{"formula": "adsorbed HfCl4 on an unsupported MoS2 monolayer", "case": "0.72 intact molecules per nm²", "xc": "r2SCAN+rVV10", "shortest nonbonded Hf···S distance between adsorbate Hf and surface S [angstrom]": 3.90, "largest change in Hf-Cl bond length on adsorption [angstrom]": 0.004}